First-principles data

[rev-vdW-DF2] a single Zn adatom on bare RuAl(110): nearest Ru neighbor distance at the minimum-energy binding site = 2.52 Å, vertical distance above the outermost atom of the clean surface, at the minimum-energy site = 2.01 Å, q_Bader at the most stable adsorption site = 0.12 e, magnitude of the adatom's Hirshfeld magnetic moment (spin only) at the lowest-energy site = 0.00 μB
[r2SCAN+rVV10] a single Co adatom on one layer of pseudomorphic Ru on Mo(110) (remark: the adatom is partly embedded, or the surface buckles under it; probably depends on the cell's size; the added element's arrangement is assumed): nearest Ru neighbor distance at the minimum-energy binding site = 2.37 Å, vertical distance above the outermost atom of the clean surface, at the minimum-energy site = 1.20 Å, q_Bader at the most stable adsorption site = 0.11 e, magnitude of the adatom's Hirshfeld magnetic moment (spin only) at the lowest-energy site = 2.15 μB
[DFT-PBEsol] single W adatom on Ru(0001) with 0.25 ML Ag substituted into the top layer (remark: the added element's arrangement is assumed): nearest-neighbor Ru distance at the saddle point of the minimum-barrier hop = 2.15 Å, Δz from the clean surface's topmost atom, at the saddle point of the hop with the lowest activation energy = 1.39 Å, net atomic charge from Bader analysis at the saddle of the easiest hop = 0.50 e, abs(ms) of the adatom from Hirshfeld partitioning, saddle point of the lowest-barrier hop = 0.00 μB